ZrMnGe in I4/mmm, no. 139 by MACE-MPA-0 (machine-learned potential) => energy of formation -0.58 eV per atom
Ta3Ru3Ga2 in R3m, no. 160 by r²SCAN+SOC => energy of formation -0.36 eV per atom
In2AlBN4 in Amm2, no. 38 by PBEsol+D3(BJ) (remark: doubtful: it includes the strain energy of another functional's geometry) => energy of formation -0.39 eV per atom
Ge3Sn4 in P-3m1, no. 164 by OFR2 (remark: doubtful: it includes the strain energy of another functional's geometry) => energy of formation 0.19 eV per atom